First-principles data

At the rVV10 level, PtS2 in P-3m1 (-1% biaxial strain in the (0001) plane) shows a lowest zone-center optical phonon frequency (negative if imaginary) of 275.7 cm-1. At the SevenNet-l3i5 (machine-learned potential) level, ordered AlP0.25As0.75 in Pmm2 shows a lowest zone-center optical phonon frequency (negative if imaginary) of 84.50 cm-1. At the EAM (force field) level, AlCu in R-3m (+1.2% uniaxial strain along [0001]) shows a lowest zone-center optical phonon frequency (negative if imaginary) of 156.5 cm-1. At the SevenNet-l3i5 (machine-learned potential) level, NbO4Ru in I-4m2 shows a lowest zone-center optical phonon frequency (negative if imaginary) of -60.67 cm-1. At the rigid-ion Morse (force field) level, Mg5Zn2O7 in C2/m shows a lowest zone-center optical phonon frequency (negative if imaginary) of 137.0 cm-1. According to SevenNet-0 (machine-learned potential), In2NP in P3m1 has a lowest zone-center optical phonon frequency (negative if imaginary) of 56.55 cm-1. According to r²SCAN, B11 AgZr in P4/nmm has a lowest zone-center optical phonon frequency (negative if imaginary) of 124.6 cm-1. At the r²SCAN level, Lu3Ni4Sb4Y in P-43m (at 12 GPa) (remark: doubtful) shows a lowest zone-center optical phonon frequency (negative if imaginary) of 95.62 cm-1. According to GGA-PBEsol, wurtzite LiF in P63mc (-1% biaxial strain in the (0001) plane) has a lowest zone-center optical phonon frequency (negative if imaginary) of 137.8 cm-1, a relative permittivity ε_r (electronic contribution, averaged over directions) of 1.907, a long-wavelength index of refraction (isotropic average) of 1.381 and a linear birefringence (e-ray index minus o-ray index) of 0.005. Experimentally, unstrained LiF (Fm-3m) has a refractive index of 1.38 (at 540 nm). Experimentally, unstrained LiF (cubic, Fm-3m) has an electronic permittivity of 1.9. At the PET-OMAD-S (machine-learned potential) level, Te2TlY in I4/mcm shows a lowest zone-center optical phonon frequency (negative if imaginary) of 29.65 cm-1. At the MACE-MPA-0 (machine-learned potential) level, LiNaNbS6Sb in R3 shows a lowest zone-center optical phonon frequency (negative if imaginary) of 58.81 cm-1. At the MACE-MPA-0 (machine-learned potential) level, ordered Ta0.5Nb0.5P in Imm2 (+1% uniaxial strain along [010]) shows a lowest zone-center optical phonon frequency (negative if imaginary) of 117.9 cm-1.